First-principles data

zinc-blende GaAs (F$\bar{4}$3m), vanadium atom occupying a Ga lattice site, 1 out of 16 by PBEsol+DMFT => largest lasting moment of a d shell in the paramagnet 2.241 μB, largest instantaneous moment of a d shell 2.583 μB
Bi$_{2}$AgS$_{3}$F(010) surface (P2$_{1}$/m), film 7.9 angstroms in thickness by HSE => computed band gap 2.17 eV
MoNb$_{2}$Se$_{6}$ (P$\bar{1}$), point defect Nb$_{i}^{0}$, supercell of 36 atoms by optB88-vdW => density of states within about 0.4 eV of the Fermi level 0.384 states/eV per atom
CuLa$_{3}$O$_{6}$ (P2/m) by GGA-PBEsol => lowest optical phonon at the zone centre (negative if imaginary) 86.75 cm⁻¹
AlZn (P4/nmm), point defect Vac$_{Zn}^{0}$, supercell of 32 atoms by GGA-PBEsol (remark: doubtful) => density of states within about 0.4 eV of the Fermi level 0.358 states/eV per atom
AlRhZrMg (F$\bar{4}$3m), point defect Rh$_{Mg}^{0}$, supercell of 32 atoms by HSE => computed widest gap near the Fermi level 0.481 eV, computed gap between filled and empty levels 0.000 eV
ZrSnS4, sheet by r²SCAN+rVV10 => electron affinity 6.29 eV
Bi$_{2}$Au$_{2}$AgK$_{2}$Fr (C2/m) by HSE => formation energy -0.40 eV per atom
Ge$_{8}$Se$_{2}$TeS$_{5}$ (Cm) by GGA-PBEsol => median energy of the optical transitions 1.697 eV, energy of mixing from Ge4SeTe3 and Ge4SeS3 in the Pm structure 22.09 meV/atom
Al$_{3}$NiPtRu (P4mm), point defect Vac$_{Pt}^{0}$, 24-atom supercell, referenced to the pure elements by HSE (remark: doubtful: it includes the strain energy of another functional's geometry) => formation energy 2.44 eV
Ga$_{2}$AlIr$_{3}$Sr$_{3}$Ba$_{3}$ (Cm) by PET-OMat-S (machine-learned potential) => formation energy -0.42 eV per atom
GaY$_{2}$Ge$_{2}$ (C2/m) by GGA-PBEsol => density of states within about 0.4 eV of the Fermi level 0.477 states/eV per atom, shear modulus (Hill average) 48.99 GPa, Young's modulus (Hill average) 122.8 GPa, Poisson's ratio (Hill average) 0.253, longitudinal speed of sound in a polycrystal 4.867 km/s, transverse speed of sound in a polycrystal 2.798 km/s
cherepanovite (RhAs) by HSE (remark: doubtful: it includes the strain energy of another functional's geometry) => formation energy -0.71 eV per atom
CdCaPH (P6$_{3}$mc), point defect Lu$_{Ca}$, 1 out of 8 by r²SCAN => lattice constant a 4.230 Å, lattice constant c 9.643 Å, mean distance from the doped site to its 3 nearest neighbours 2.300 Å, change in volume per atom -1.794 %
TiZr$_{2}$Si$_{2}$ (P4/mbm), point defect Sc$_{Ti}$, 1 out of 6 by LDA (remark: doubtful: it includes the strain energy of another functional's geometry) => substitution energy 0.11 eV
Zr2Si (I4/mcm), Pd substituting for Si, 1 in 8 by r²SCAN+rVV10 => density of states within about 0.4 eV of the Fermi level 0.654 states/eV per atom
Sc2FeRh5B2 (P4/mbm), Cu substituting for Rh (14-fold site), 1 in 20 by r²SCAN (remark: doubtful: it includes the strain energy of another functional's geometry) => substitution energy 1.57 eV
InSbSTe$_{2}$ (Pm), sheet, 2 layers thick by vdW-DF (remark: doubtful) => electron affinity 5.19 eV
Al$_{5}$ScN$_{6}$ (P$\bar{4}$m2) by r²SCAN => lattice constant a 3.143 Å, lattice constant c 13.41 Å
PtIrSnO$_{6}$ (Cm) by r²SCAN+rVV10 => density of states within about 0.4 eV of the Fermi level 0.319 states/eV per atom, spin polarisation near the Fermi level -42.62 %, largest spin moment on one atom 0.666 μB
TiCo2Al5 (I4/mmm), neutral Al vacancy (13-fold site), 32-atom cell by HSE => density of states within about 0.4 eV of the Fermi level 0.342 states/eV per atom
InMoNb$_{14}$ (P4/mmm), point defect Vac$_{Nb}^{0}$ (site 5 of 5), supercell of 32 atoms by r²SCAN => density of states within about 0.4 eV of the Fermi level 1.029 states/eV per atom
delta-Al$_{3}$Pd$_{2}$ by r²SCAN => density of states within about 0.4 eV of the Fermi level 0.221 states/eV per atom
Ba$_{2}$TeH$_{2}$(101) surface (I4/mmm), film 12.4 angstroms in thickness by LDA => electron affinity 1.39 eV
YNiSn (P31m), In substituting for Sn, 1 in 9 by r²SCAN+rVV10+SOC (remark: doubtful: it includes the strain energy of another functional's geometry) => substitution energy 0.44 eV
Cu4Hg2PbGeS6Se2 (Cm) by MACE-MPA-0 (machine-learned potential) => bulk modulus 55 GPa
ScY$_{2}$Mg(110) surface (P4/mmm), film 5.0 angstroms in thickness by LDA => work function 3.19 eV
Al$_{4}$Ga$_{2}$N$_{3}$P$_{3}$ (Cm) by r²SCAN => lattice constant a 18.15 Å, lattice constant b 3.494 Å, lattice constant c 5.703 Å
Al$_{3}$Ni$_{3}$PtCo (Amm2) by vdW-DF2 => density of states within about 0.4 eV of the Fermi level 0.670 states/eV per atom
Ru$_{2}$La$_{2}$CGe$_{2}$ (C2/m) by r²SCAN => lattice constant a 11.41 Å, lattice constant b 4.207 Å, lattice constant c 7.260 Å
Cd2Hg3Zn2Te7 (Cm) by HSE (remark: doubtful) => computed widest gap near the Fermi level 0.578 eV
AlGaCa$_{2}$ (Cmcm), point defect Ga$_{Al}^{0}$, 32-atom supercell, referenced to the pure elements by PET-OMat-S (machine-learned potential) => formation energy -0.18 eV